Calculated properties

Formula & Method & D(E) averaged from about 0.2 eV below to about 0.2 eV above E$_{F}$ [states/eV per atom] & Fermi velocity averaged over the Fermi surface [10⁵ m/s] & Hill shear modulus [GPa] & Aggregate Young's modulus Y (VRH) [GPa] & C$_{11}$ [GPa] & C$_{12}$ [GPa] \\
\hline
rock-salt ThS & r²SCAN & 0.597 & 6.204 & 40.15 & 108.7 & 301.4 & 34.89 \\